| Formula | Space group | System | Theory | Remark | Result |
|---|---|---|---|---|---|
| V2CoNiSi2 | P-4m2 | neutral Co interstitial, 24-atom cell | LDA | doubtful | density of states within about 0.4 eV of the Fermi energy 0.892 states/eV per atom; spin polarization near the Fermi level 4.99 %; total magnetization of the cell 1.675 Bohr magnetons |
| ThCr2Si2-type Pd$_2$LaAs$_2$ | - | La$_{i}^{0}$ center, calculated in a cell of 25 atoms | PBE | - | density of states within about 0.4 eV of the Fermi energy 0.378 states/eV per atom |
| CrMoB$_8$ | C2/m, No. 12 | V$_{B}^{0}$ center (site 2 of 4), calculated in a cell of 30 atoms | PBE | - | density of states within about 0.4 eV of the Fermi energy 0.240 states/eV per atom |
| Ti$_4$TaHf$_3$Si$_8$ | Pm, No. 6 | - | PW91 | - | density of states within about 0.4 eV of the Fermi energy 0.387 states/eV per atom |
| Pb$_3$La$_4$ | I$\bar{4}$3d, No. 220 | Ag$_{Pb}$ center, 1-in-12 replacement | r2SCAN | - | density of states within about 0.4 eV of the Fermi energy 0.618 states/eV per atom |
| Pt$_3$TeSe$_5$ | P31m, No. 157 | Ag$_{Pt}$ center, 1-in-9 replacement | PBE | - | density of states within about 0.4 eV of the Fermi energy 0.328 states/eV per atom |
| Al$_2$PBi | R$\bar{3}$m, No. 166 | Hf$_{Al}$ center, -1.2% equibiaxial strain parallel to (0001), Hf doping level 12.5% | LDA | - | density of states within about 0.4 eV of the Fermi energy 0.467 states/eV per atom |
| GeSi4C | P3m1 | As substituting for Ge, under -2% of biaxial strain in the (0001) plane (on the ordered crystal's own axes), 1 in 4 | GFN1-xTB (tight binding) | - | density of states within about 0.4 eV of the Fermi energy 0.227 states/eV per atom |
| GaSb | I$\bar{4}$m2, No. 119 | V$_{Sb}^{0}$ center, calculated in a cell of 32 atoms | LDA | - | density of states within about 0.4 eV of the Fermi energy 0.428 states/eV per atom |
| TaWMoN3 | P3m1 | - | PBEsol | - | density of states within about 0.4 eV of the Fermi energy 0.466 states/eV per atom |
| ordered Hf$_{0.125}$Zr$_{0.875}$N | C2/m, No. 12 | C$_{N}$ center (site 3 of 3), with 6.25% carbon | LDA | - | density of states within about 0.4 eV of the Fermi energy 0.306 states/eV per atom |
| InTiZrC | P$\bar{6}$m2, No. 187 | titanium-site vanadium, with 12.5% vanadium | PBEsol | - | density of states within about 0.4 eV of the Fermi energy 0.373 states/eV per atom |
| NiAs-type AlAs | P6$_3$/mmc, No. 194 | Al$_{i}^{0}$ center, calculated in a cell of 72 atoms | MS2 | - | density of states within about 0.4 eV of the Fermi energy 0.130 states/eV per atom |
| Cu$_4$KS$_3$ | P4/mmm, No. 123 | Se$_{S}$ center (8-fold site), 1-in-12 replacement | vdW-DF-cx | doubtful | density of states within about 0.4 eV of the Fermi energy 0.384 states/eV per atom |
| Sn3SiGe2C2 | P3m1 | - | SCAN | - | density of states within about 0.4 eV of the Fermi energy 0.197 states/eV per atom |
| MoWTaP$_3$ | P3m1, No. 156 | W$_{Ta}^{0}$ center, calculated in a cell of 24 atoms | PBE | - | density of states within about 0.4 eV of the Fermi energy 0.423 states/eV per atom |
| δ-TiH$_2$ | - | - | PBEsol | - | density of states within about 0.4 eV of the Fermi energy 0.455 states/eV per atom |
| CdSnSe$_2$ | P4/mmm, No. 123 | - | r2SCAN | - | density of states within about 0.4 eV of the Fermi energy 0.155 states/eV per atom |
| Ag3Co3Sn2 | R-3m | - | r2SCAN | - | density of states within about 0.4 eV of the Fermi energy 0.586 states/eV per atom; spin polarization near the Fermi level -47.52 %; largest on-site spin moment 1.902 Bohr magnetons |
| MoW$_6$N$_7$ | Cm, No. 8 | - | r2SCAN | - | density of states within about 0.4 eV of the Fermi energy 0.506 states/eV per atom |
| NbZr$_3$C$_4$ | R$\bar{3}$m, No. 166 | S$_{C}$ center (next to 6 Zr), 1-in-16 replacement | optB86b-vdW | - | density of states within about 0.4 eV of the Fermi energy 0.249 states/eV per atom |
| NbTaCN | Pm, No. 6 | V$_{Nb}^{0}$ center (site 1 of 3), calculated in a cell of 24 atoms | RPBE | - | density of states within about 0.4 eV of the Fermi energy 0.336 states/eV per atom |
| FeNi | C2, No. 5 | Co$_{Fe}$ center (site 2 of 3), with 8.33% cobalt | PBEsol | - | density of states within about 0.4 eV of the Fermi energy 1.015 states/eV per atom; spin polarization near the Fermi level -42.78 %; total magnetization of the cell 37.42 Bohr magnetons; largest on-site spin moment 2.584 Bohr magnetons |
| W2MoCrN4 | P-3m1 | - | PBEsol | doubtful | density of states within about 0.4 eV of the Fermi energy 0.507 states/eV per atom |
| Pd | Fm$\bar{3}$m, No. 225 | Ag$_{Pd}$ center, with 12.5% silver | PW91 | doubtful | density of states within about 0.4 eV of the Fermi energy 1.285 states/eV per atom |
| MoZrS$_4$ | P$\bar{6}$m2, No. 187 | Br$_{S}$ center (next to 3 Zr), 1-in-16 replacement | vdW-DF-C09 | doubtful | density of states within about 0.4 eV of the Fermi energy 0.268 states/eV per atom |
| AlCo | P$\bar{3}$m1, No. 164 | Sn$_{Al}$ center (next to 9 Al and 3 Co), with 16.7% tin | LDA | - | density of states within about 0.4 eV of the Fermi energy 0.892 states/eV per atom; spin polarization near the Fermi level -52.56 %; total magnetization of the cell 8.872 Bohr magnetons; largest on-site spin moment 1.876 Bohr magnetons |
| Co2Ir7Ag2Cu | Pm | - | PBEsol | - | density of states within about 0.4 eV of the Fermi energy 1.029 states/eV per atom; spin polarization near the Fermi level -0.18 %; largest on-site spin moment 1.557 Bohr magnetons; enthalpy of mixing ΔH$_{mix}$ from the Pm end members Co$_9$Ag$_2$Cu and Ir$_9$Ag$_2$Cu -12.78 meV atom⁻¹ |
| α-Ta | - | In$_{Ta}$ center, 1-in-32 replacement | PBE | - | density of states within about 0.4 eV of the Fermi energy 1.201 states/eV per atom |
| Mg3CdCu8 | P-4m2 | neutral Cu vacancy (site 1 of 2), 24-atom cell | LAK | - | density of states within about 0.4 eV of the Fermi energy 0.355 states/eV per atom |
| W2GeSi3 | Cm | Ga substituting for Ge, 16.7% Ga | LAK | - | density of states within about 0.4 eV of the Fermi energy 0.164 states/eV per atom |
| SnGe6Si | P3m1 | neutral Ge interstitial, 32-atom cell | BLYP | - | density of states within about 0.4 eV of the Fermi energy 0.152 states/eV per atom |